Computed values

Q: What does ωB97X-D3(BJ) give for the gas-phase addition Mo((CH3)3CN)2Cl2 + H2 → MoH((CH3)3CNH)((CH3)3CN)Cl2?
A: The H-H distance (broken bond, in the product) is 3.00 Å, the H-H Mayer bond order (broken bond, in the product) is 0.00, the Mo-H distance (new bond in the product) is 1.68 Å, the Mo-H Mayer bond order (new bond in the product) is 0.89, the H-N distance (new bond in the product) is 1.01 Å and the H-N Mayer bond order (new bond in the product) is 0.96.